compound  symmetry  system  method  remark  result  observed
Al1 In5 Li6  P3m1  -  PET-MAD-S 1.6 (machine-learned potential)  -  energy of formation -0.33 eV/atom  -
Br1 In1 P1 Sn1  R3m  -  optB88-vdW  -  volume 28.4 Å³/atom  -
C1 N1 Ta1 V1  P31m  -  PET-OMAD-S (machine-learned potential)  -  elastic constant C44 159.5 GPa; Poisson's ratio (Hill average) 0.242; longitudinal speed of sound in a polycrystal 6.998 km/s; transverse speed of sound in a polycrystal 4.081 km/s; elastic Debye temperature 628.8 K  -
Bi2 I1 S4 Sc1  P4/mmm  -  r²SCAN  -  density 4.439 g/cm³; mean distance to the nearest neighbour 2.776 Å; lattice constant a 4.701 Å; lattice constant c 12.15 Å; mean distance from the Bi site to its 4 nearest neighbours 2.698 Å  -
ordered Hf₀.₅Zr₀.₅Sn₀.₅Si₀.₅O₄  Pmmm  strained +4.5% in shear between [010] and [100]  GGA-PBEsol  -  energy relative to the unstrained cell 9.879 meV/atom; shear stress 6.160 GPa  -
PbHgSe2  P-4m2  -  LDA  -  volume 32.4 Å³/atom  -
Bi1 O6 Pb2 Ta1  I4/m  -  GGA-PBE  doubtful: it includes the strain energy of another functional's geometry  energy of formation -1.70 eV/atom  -
ordered Mg₀.₅Zn₀.₅O  P3m1  -  LDA  -  lowest optical phonon at the zone centre (negative if imaginary) 127.4 cm⁻¹  -
As1 Br1 Cd1 Sr1  Pmm2  -  GGA-PBEsol  -  calculated band gap 0.00 eV  -
Cr1 Sb2 W1  P-6m2  -  GGA-PBEsol  not the ground state; doubtful: it includes the strain energy of another functional's geometry  energy of formation 0.49 eV/atom  -
C1 N1 Nb1 Zr1  R3m  same cell size and shape as HfZrCN  GGA-PBE  -  mean distance to the nearest neighbour 2.287 Å; mean distance from the Nb site to its 6 nearest neighbours 2.287 Å  -
AlB3Sb4  Pmm2  -  r2SCAN+rVV10  -  volume 25.5 Å³/atom  -
Ca1 O6 Pb1 Sn2  P4/mmm  -  GGA-PBE  -  mean electron mass 0.23 m_e  -
Cd1 Se1  P3₂21  -  GGA-PBE  -  shear modulus (Hill average) 18.14 GPa; Young's modulus (Hill average) 46.59 GPa; elastic constant C11 54.13 GPa; elastic constant C12 18.77 GPa; elastic constant C13 28.11 GPa; elastic constant C33 73.11 GPa  Cd1 Se1 (P63mc): shear modulus = 15.3 GPa, Young's modulus = 50 GPa
ZrO2  P42/nmc  -  r²SCAN  -  calculated smallest direct gap 4.787 eV  ZrO2 (tetragonal, P42/nmc): smallest direct gap = 5.87 eV (film, nanostructure, 5 nm layers in Al2O3 nanolaminate, Al2O3 absorption subtracted, optical transmission and reflection)
hexagonal Rb₃Sb  -  uniaxial [1-100] strain of -3%  r²SCAN  -  calculated smallest direct gap 0.614 eV  Rb3Sb (cubic, Li3Bi type, Fm-3m): band gap = 1.0 eV (p-type)